Formula; Space group; Case; Functional; Result
TiTa₂; I4/mmm; on the lattice of TiV2; DFT (r2SCAN); "mean distance to the closest neighbouring atom 2.659 Å; mean Ta-site bond distance (CN = 13) 2.824 Å"
In₂Ga₃As₂Sb₃; R3m; +1% biaxial strain in the (10-10) plane, other dimensions held; DFT (r2SCAN); "mean distance to the closest neighbouring atom 2.618 Å; minimum first-shell distance around Sb 2.663 Å; longest Sb–neighbour distance in the first coordination sphere 2.859 Å"